| crystal | symmetry | functional | remark | magnetic moment [μB per atom] |
|---|---|---|---|---|
| B$_2$O$_3$ | No. 193 | r2SCAN | - | 0.00 |
| V$_8$Hf$_3$CuO$_{24}$ | No. 2 | PBE0 | - | 0.00 |
| Rh$_6$Fe$_7$ | No. 148 | r2SCAN | the magnetic order is undecided | 2.24 |
| K2SrSnO4 | I-4 | HSE06 | - | 0.00 |
| Mg11Zn4TiS16 | P1 | r2SCAN | the magnetic order is undecided | 0.06 |
| SrSmGaO4 | Pna21 | rev-vdW-DF2 | 4f moments left out | 0.00 |
| Sc$_2$Ba$_4$Si$_2$O$_{11}$ | No. 166 | HSE06 | - | 0.00 |
| ZnCu$_{16}$Y$_7$O$_{32}$ | No. 1 | HSE06 | the magnetic order is undecided | 0.12 |
| PbTiO4 | Cmm2 | r2SCAN+rVV10 | - | 0.00 |
| Mg$_2$CaAs$_2$ | No. 164 | r2SCAN | - | 0.00 |
| BaSrCoUO6 | P42/n | r2SCAN+U | the magnetic order is undecided | 0.00 |
| PdBe$_{11}$Se$_{12}$ | No. 150 | r2SCAN | - | 0.00 |
| TiIn$_2$ZnO$_6$ | No. 146 | r2SCAN | - | 0.00 |
| Bi$_3$Ba$_6$O | No. 36 | r2SCAN+rVV10 | the magnetic order is undecided | 0.08 |
| CaSiN$_2$ | No. 19 | r2SCAN | - | 0.00 |
| Mg8TaO3(SO4)7F | Cm | r2SCAN0 | - | 0.00 |